Formula  Symmetry  System  Functional  Remark  Substitution energy [eV]
phenacite-type Ge3N4  -  O on the N site (site 2 of 2), on 1 of 16 sublattice sites  LDA  doubtful: it includes the strain energy of another functional's geometry  0.0
rutile TiO2  -  In on the Ti site, on 1 of 8 sublattice sites  AM05  doubtful: it includes the strain energy of another functional's geometry  6.8
ordered Ga0.25Al0.75  Cmmm  Si on the Al site (next to 8 Al and 4 Ga), on 1 of 24 sublattice sites  PBEsol  -  0.4
Ti2CN  Pmmn  O substituting for N, 1 in 8  r2SCAN  -  -2.0
GaAs  P-3m1  Zn on the Ga site, on 1 of 18 sublattice sites  LDA  doubtful: it includes the strain energy of another functional's geometry  0.3
Nb2WCN2  P3m1  Cl on the C site, on 1 of 4 sublattice sites  PBE  -  4.1
PtHg2GaPb2  R-3m  Al substituting for Pt, 1 in 4  PET-OMat-S (machine-learned potential)  -  0.9
ordered W0.5Mo0.5Si2  P2  Nb on the W site (site 2 of 3), on 1 of 6 sublattice sites  WC  doubtful: it includes the strain energy of another functional's geometry  -0.9
Sc5InN6  Cmmm  S substituting for N (site 3 of 4), 1 in 12  MACE-MPA-0 (machine-learned potential)  -  1.2
hausmannite (Mn3O4)  -  N on the O site, on 1 of 16 sublattice sites  PBE  not the ground state  2.7
FeNiCu  P3m1  Cr on the Fe site, on 1 of 9 sublattice sites  MACE-MPA-0 (machine-learned potential)  -  0.2
TiMo2TaS8  Pmm2  As on the S site (next to 1 Mo and 2 Ti), on 1 of 32 sublattice sites  rev-vdW-DF2  doubtful: it includes the strain energy of another functional's geometry  2.1